Computed values

With ωB97M-V//ωB97X-D3(BJ), we obtain for the gas-phase reaction Hf(CH3)2Cp2 + SiH3OH → Hf(OSiH3)(CH3)2Cp + CpH (second reactant: a molecular model of a lone silanol, in its smallest model; surface modeled: silica) (remark: not checked against measurements) a molar Gibbs energy change on reaction at 100 °C and a pressure of 1 bar of -19.4 kJ/mol, a molar Gibbs energy change on reaction at 200 °C and a pressure of 1 bar of -22.1 kJ/mol, a molar Gibbs energy change on reaction at 300 °C and a pressure of 1 bar of -24.5 kJ/mol and a molar Gibbs energy change on reaction at 400 °C and a pressure of 1 bar of -26.7 kJ/mol.